DFT results

Within r²SCAN+rVV10, tetragonal germanium dioxide (100) with a tetragonal titanium trialuminide (001) overlayer (remark: this method failed a lab check: work of separation) is found to have an interface separation energy of 3.44 J m⁻².
Te substituting for Si at the C49-TiSi2(010)/Si(001) interface (impurity sheet density 1.69×10¹⁴ cm⁻²) was studied in HSE (remark: the contact is strongly strained; a lone dopant may differ; an idealized interface; the same calculation in r2SCAN failed its lab check), where its impurity energy at the interface relative to the Si interior equals -2.67 eV.
crystalline Zr3NbC4 deposited on a-ZrO2, with 7 O/nm² at the interface was studied in r²SCAN with HSE06 band edges (remark: a learned potential made the glass; doubtful), where its hole Schottky barrier equals 4.075 eV.
Within r²SCAN+rVV10, Pd(001) on HfO2(001) (baddeleyite structure) (remark: this method failed a lab check: a work of adhesion's change between two substrates) is found to have a work of interfacial separation per unit area of 1.48 J m⁻², an interfacial work of adhesion (bounded above by 2γ of the metal) of 1.48 J m⁻² and a contact angle θ of 107 °.